DFT results

[r2SCAN+rVV10] amorphous Lu2O3 (remark: a learned potential made the glass): harmonic heat capacity (100 K) = 0.123 J/(g K), harmonic heat capacity (150 K) = 0.174 J/(g K), harmonic heat capacity (200 K) = 0.211 J/(g K), harmonic heat capacity (250 K) = 0.237 J/(g K), harmonic heat capacity (300 K) = 0.255 J/(g K), harmonic heat capacity (400 K) = 0.277 J/(g K)
[r2SCAN+rVV10] amorphous Sb37Ge23Te40 (remark: a learned potential made the glass): harmonic heat capacity (100 K) = 0.178 J/(g K), harmonic heat capacity (150 K) = 0.199 J/(g K), harmonic heat capacity (200 K) = 0.208 J/(g K), harmonic heat capacity (250 K) = 0.213 J/(g K), harmonic heat capacity (300 K) = 0.215 J/(g K), harmonic heat capacity (400 K) = 0.218 J/(g K)
[r2SCAN meta-GGA] Ni-Si-Ta glass (33 at.% Si and 6 at.% Ta, balance Ni) (remark: a learned potential made the glass; some cells are partly ordered): harmonic heat capacity (500 K) = 0.427 J/(g K), harmonic heat capacity (600 K) = 0.433 J/(g K)
[r2SCAN+rVV10] amorphous aluminum sodium silicon oxide (Al0.64Na0.26Si0.1O1.29) (remark: a learned potential made the glass): harmonic heat capacity (100 K) = 0.303 J/(g K), harmonic heat capacity (150 K) = 0.476 J/(g K), harmonic heat capacity (200 K) = 0.618 J/(g K), harmonic heat capacity (250 K) = 0.732 J/(g K), harmonic heat capacity (300 K) = 0.823 J/(g K), harmonic heat capacity (400 K) = 0.950 J/(g K)
[r2SCAN+rVV10] amorphous (Zr0.57Si0.26Hf0.17)O2 (remark: a learned potential made the glass): harmonic heat capacity (100 K) = 0.168 J/(g K), harmonic heat capacity (150 K) = 0.263 J/(g K), harmonic heat capacity (200 K) = 0.338 J/(g K), harmonic heat capacity (250 K) = 0.395 J/(g K), harmonic heat capacity (300 K) = 0.439 J/(g K), harmonic heat capacity (400 K) = 0.497 J/(g K)
[r2SCAN meta-GGA] amorphous Fe80P20 (remark: a learned potential made the glass): harmonic heat capacity (500 K) = 0.472 J/(g K), harmonic heat capacity (600 K) = 0.478 J/(g K)
[r2SCAN+rVV10] amorphous As-Se-Ge (36 at.% Se and 26 at.% Ge, balance As) (remark: a learned potential made the glass): harmonic heat capacity (100 K) = 0.219 J/(g K), harmonic heat capacity (150 K) = 0.268 J/(g K), harmonic heat capacity (200 K) = 0.291 J/(g K), harmonic heat capacity (250 K) = 0.304 J/(g K), harmonic heat capacity (300 K) = 0.311 J/(g K), harmonic heat capacity (400 K) = 0.319 J/(g K)
[r2SCAN+rVV10] amorphous S-Ge-Te-P (32 at.% Ge, 18 at.% Te and 12 at.% P, balance S) (remark: a learned potential made the glass): harmonic heat capacity (100 K) = 0.234 J/(g K), harmonic heat capacity (150 K) = 0.294 J/(g K), harmonic heat capacity (200 K) = 0.330 J/(g K), harmonic heat capacity (250 K) = 0.351 J/(g K), harmonic heat capacity (300 K) = 0.365 J/(g K), harmonic heat capacity (400 K) = 0.380 J/(g K)
[r2SCAN+rVV10] amorphous carbon (density 2.8 g/cm³) (remark: a learned potential made the glass): harmonic heat capacity (100 K) = 0.0766 J/(g K), harmonic heat capacity (150 K) = 0.201 J/(g K), harmonic heat capacity (200 K) = 0.359 J/(g K), harmonic heat capacity (250 K) = 0.531 J/(g K), harmonic heat capacity (300 K) = 0.701 J/(g K), harmonic heat capacity (400 K) = 1.00 J/(g K)
[r2SCAN+rVV10] amorphous Ga28Si20Ge8Se44 (remark: a learned potential made the glass): harmonic heat capacity (500 K) = 0.368 J/(g K), harmonic heat capacity (600 K) = 0.371 J/(g K)
[r2SCAN meta-GGA] Co-B-Fe glass (14 at.% B and 11 at.% Fe, balance Co) (remark: a learned potential made the glass): harmonic heat capacity (100 K) = 0.230 J/(g K), harmonic heat capacity (150 K) = 0.321 J/(g K), harmonic heat capacity (200 K) = 0.373 J/(g K), harmonic heat capacity (250 K) = 0.404 J/(g K), harmonic heat capacity (300 K) = 0.424 J/(g K), harmonic heat capacity (400 K) = 0.447 J/(g K)
[r2SCAN+rVV10] amorphous Al-Si-O (cation ratio Al:Si = 81:19) (remark: a learned potential made the glass): harmonic heat capacity (500 K) = 1.01 J/(g K), harmonic heat capacity (600 K) = 1.06 J/(g K)
[r2SCAN+rVV10] amorphous Al28Ca8.5Si5.9O47.8N9.8 (remark: a learned potential made the glass): harmonic heat capacity (500 K) = 0.962 J/(g K), harmonic heat capacity (600 K) = 1.01 J/(g K)
[r2SCAN+rVV10] amorphous Ti35Zr6Te59 oxide (remark: a learned potential made the glass): harmonic heat capacity (500 K) = 0.516 J/(g K), harmonic heat capacity (600 K) = 0.533 J/(g K)
[r2SCAN meta-GGA] Co-B-P glass (20 at.% B and 19 at.% P, balance Co) (remark: a learned potential made the glass): harmonic heat capacity (500 K) = 0.527 J/(g K), harmonic heat capacity (600 K) = 0.538 J/(g K)
[r2SCAN+rVV10] amorphous zinc indium aluminum oxide (Zn0.53In0.34Al0.13O1.235) (remark: a learned potential made the glass): harmonic heat capacity (500 K) = 0.520 J/(g K), harmonic heat capacity (600 K) = 0.536 J/(g K)
[r2SCAN+rVV10] amorphous Sn50Ge30W20 oxide (remark: a learned potential made the glass): harmonic heat capacity (500 K) = 0.454 J/(g K), harmonic heat capacity (600 K) = 0.472 J/(g K)
[r2SCAN+rVV10] amorphous Al21.6Si15.9B3.3O39N20.1 (remark: a learned potential made the glass): harmonic heat capacity (100 K) = 0.216 J/(g K), harmonic heat capacity (150 K) = 0.381 J/(g K), harmonic heat capacity (200 K) = 0.529 J/(g K), harmonic heat capacity (250 K) = 0.653 J/(g K), harmonic heat capacity (300 K) = 0.756 J/(g K), harmonic heat capacity (400 K) = 0.907 J/(g K)
[r2SCAN+rVV10] amorphous (Sn0.77Ge0.23)O2 (remark: a learned potential made the glass): harmonic heat capacity (500 K) = 0.472 J/(g K), harmonic heat capacity (600 K) = 0.489 J/(g K)
[r2SCAN+rVV10] amorphous zirconium yttrium titanium oxide (Zr0.59Y0.35Ti0.06O1.825) (remark: a learned potential made the glass): harmonic heat capacity (100 K) = 0.183 J/(g K), harmonic heat capacity (150 K) = 0.288 J/(g K), harmonic heat capacity (200 K) = 0.367 J/(g K), harmonic heat capacity (250 K) = 0.424 J/(g K), harmonic heat capacity (300 K) = 0.465 J/(g K), harmonic heat capacity (400 K) = 0.515 J/(g K)
[r2SCAN meta-GGA] Al9La glass (remark: a learned potential made the glass): harmonic heat capacity (500 K) = 0.630 J/(g K), harmonic heat capacity (600 K) = 0.637 J/(g K)
[r2SCAN+rVV10] amorphous C:H (25 at.% H, density 2.478 g/cm³) (remark: a learned potential made the glass): harmonic heat capacity (500 K) = 1.41 J/(g K), harmonic heat capacity (600 K) = 1.63 J/(g K)
[r2SCAN+rVV10] amorphous SiB1.5 (density 2.282 g/cm³) (remark: a learned potential made the glass): harmonic heat capacity (100 K) = 0.257 J/(g K), harmonic heat capacity (150 K) = 0.462 J/(g K), harmonic heat capacity (200 K) = 0.642 J/(g K), harmonic heat capacity (250 K) = 0.790 J/(g K), harmonic heat capacity (300 K) = 0.907 J/(g K), harmonic heat capacity (400 K) = 1.07 J/(g K)
[r2SCAN+rVV10] amorphous IGTO (Sn:In:Ga = 60:26:14) (remark: a learned potential made the glass): harmonic heat capacity (100 K) = 0.160 J/(g K), harmonic heat capacity (150 K) = 0.239 J/(g K), harmonic heat capacity (200 K) = 0.300 J/(g K), harmonic heat capacity (250 K) = 0.346 J/(g K), harmonic heat capacity (300 K) = 0.380 J/(g K), harmonic heat capacity (400 K) = 0.423 J/(g K)